Simulation summary

[r²SCAN] tetragonal Ga4AuBa2Ge3 (No. 115): ε″ (interband, 3 eV) = 16, ε″ (interband, 5 eV) = 6.4
[r²SCAN] monoclinic Sc3Lu2S6 (No. 12): ε″ (interband, 3 eV) = 1.1, ε″ (interband, 5 eV) = 6.5
[r²SCAN] monoclinic Au7Pt3 (No. 12): ε″ (interband, 0.5 eV) = 68, ε″ (interband, 0.75 eV) = 40, ε″ (interband, 1 eV) = 31, ε″ (interband, 1.25 eV) = 29, ε″ (interband, 1.5 eV) = 24, ε″ (interband, 2 eV) = 16
[r²SCAN] tetragonal Ga2AgCuCa (No. 119): ε″ (interband, 3 eV) = 5.5, ε″ (interband, 5 eV) = 6.4
[r²SCAN] tetragonal SnGa3Zn4Ba2 (No. 115): ε″ (interband, 3 eV) = 15, ε″ (interband, 5 eV) = 5.2
[r²SCAN] orthorhombic Co5PaP2 (No. 71): ε″ (interband, 0.5 eV) = 35, ε″ (interband, 0.75 eV) = 29, ε″ (interband, 1 eV) = 34, ε″ (interband, 1.25 eV) = 43, ε″ (interband, 1.5 eV) = 36, ε″ (interband, 2 eV) = 31
[r²SCAN] tetragonal Ir2NiFe (No. 119): ε″ (interband, 3 eV) = 22, ε″ (interband, 5 eV) = 6.6
[r²SCAN] CeAl2Ge2 (P-3m1): ε″ (interband, 3 eV) = 17, ε″ (interband, 5 eV) = 13
[r²SCAN] monoclinic Ga8Ag2Pt (No. 12): ε″ (interband, 3 eV) = 14, ε″ (interband, 5 eV) = 4.4
[r²SCAN] tetragonal Cu2GeF6 (No. 136): ε″ (interband, 3 eV) = 0.91, ε″ (interband, 5 eV) = 0.52
[r²SCAN] orthorhombic AuGe2 (No. 58): ε″ (interband, 0.5 eV) = 32, ε″ (interband, 0.75 eV) = 22, ε″ (interband, 1 eV) = 21, ε″ (interband, 1.25 eV) = 21, ε″ (interband, 1.5 eV) = 25, ε″ (interband, 2 eV) = 29
[r²SCAN] orthorhombic NiDyGe2 (No. 63): ε″ (interband, 0.5 eV) = 49, ε″ (interband, 0.75 eV) = 34, ε″ (interband, 1 eV) = 23, ε″ (interband, 1.25 eV) = 22, ε″ (interband, 1.5 eV) = 18, ε″ (interband, 2 eV) = 16
[r²SCAN] orthorhombic Al4IrRhSr2 (No. 38): ε″ (interband, 3 eV) = 6.4, ε″ (interband, 5 eV) = 5.0
[r²SCAN] orthorhombic Zn3RhLa2 (No. 25): ε″ (interband, 3 eV) = 9.4, ε″ (interband, 5 eV) = 6.0
[r²SCAN] FeRhAu2 (P4mm): ε″ (interband, 3 eV) = 12, ε″ (interband, 5 eV) = 5.8
[r²SCAN] La4RuSn2 (C2/m): ε″ (interband, 3 eV) = 15, ε″ (interband, 5 eV) = 8.3
[r²SCAN] cubic SnCu4Y (No. 216): ε″ (interband, 0.5 eV) = 49, ε″ (interband, 0.75 eV) = 12, ε″ (interband, 1 eV) = 7.0, ε″ (interband, 1.25 eV) = 8.6, ε″ (interband, 1.5 eV) = 55, ε″ (interband, 2 eV) = 40
[r²SCAN] rhombohedral Ga4Ni3Sr3 (No. 160): ε″ (interband, 0.5 eV) = 68, ε″ (interband, 0.75 eV) = 53, ε″ (interband, 1 eV) = 35, ε″ (interband, 1.25 eV) = 31, ε″ (interband, 1.5 eV) = 25, ε″ (interband, 2 eV) = 14
[r²SCAN] monoclinic In7Pt4Y3 (No. 12): ε″ (interband, 3 eV) = 11, ε″ (interband, 5 eV) = 7.3
[r²SCAN] orthorhombic Nb14ZrHf (No. 65): ε″ (interband, 3 eV) = 18, ε″ (interband, 5 eV) = 17
[r²SCAN] orthorhombic IrV2B2 (No. 58): ε″ (interband, 3 eV) = 17, ε″ (interband, 5 eV) = 10
[r²SCAN] tetragonal AlCoFe4 (No. 123): ε″ (interband, 0.5 eV) = 70, ε″ (interband, 0.75 eV) = 46, ε″ (interband, 1 eV) = 27, ε″ (interband, 1.25 eV) = 25, ε″ (interband, 1.5 eV) = 24, ε″ (interband, 2 eV) = 18
[r²SCAN] monoclinic Cu3Mg2Ge2 (No. 12): ε″ (interband, 3 eV) = 14, ε″ (interband, 5 eV) = 6.6
[r²SCAN] orthorhombic RhTi2Zr (No. 71): ε″ (interband, 3 eV) = 13, ε″ (interband, 5 eV) = 12
[r²SCAN] La3Al5 (Cmcm): ε″ (interband, 3 eV) = 12, ε″ (interband, 5 eV) = 9.8
[r²SCAN] monoclinic Au2PdMg8 (No. 12): ε″ (interband, 0.5 eV) = 115, ε″ (interband, 0.75 eV) = 50, ε″ (interband, 1 eV) = 30, ε″ (interband, 1.25 eV) = 20, ε″ (interband, 1.5 eV) = 17, ε″ (interband, 2 eV) = 17
[r²SCAN] cubic CuWTi2 (No. 225): ε″ (interband, 3 eV) = 23, ε″ (interband, 5 eV) = 12
[r²SCAN] kravtsovite (Ag2PdS): ε″ (interband, 0.5 eV) = 14, ε″ (interband, 0.75 eV) = 15, ε″ (interband, 1 eV) = 14, ε″ (interband, 1.25 eV) = 14, ε″ (interband, 1.5 eV) = 14, ε″ (interband, 2 eV) = 10
[r²SCAN] tetragonal ZrPS (No. 129): ε″ (interband, 0.5 eV) = 18, ε″ (interband, 0.75 eV) = 8.4, ε″ (interband, 1 eV) = 9.3, ε″ (interband, 1.25 eV) = 12, ε″ (interband, 1.5 eV) = 14, ε″ (interband, 2 eV) = 11
[r²SCAN] orthorhombic ZnRh2Li3 (No. 70): ε″ (interband, 3 eV) = 13, ε″ (interband, 5 eV) = 3.6
[r²SCAN] InGa5Sn (P4/mmm): ε″ (interband, 3 eV) = 7.2, ε″ (interband, 5 eV) = 1.8
[r²SCAN] rhombohedral Ga2Au2Ni3 (No. 166): ε″ (interband, 0.5 eV) = 51, ε″ (interband, 0.75 eV) = 38, ε″ (interband, 1 eV) = 26, ε″ (interband, 1.25 eV) = 24, ε″ (interband, 1.5 eV) = 17, ε″ (interband, 2 eV) = 13